{"compound": "CdHgSTe", "space_group": "Pmm2, no. 25", "method": "GGA-PBEsol", "K0 [GPa]": 50}
{"compound": "Ca4LaY3Zn4", "space_group": "Cm, no. 8", "method": "SevenNet-0 (machine-learned potential)", "K0 [GPa]": 37}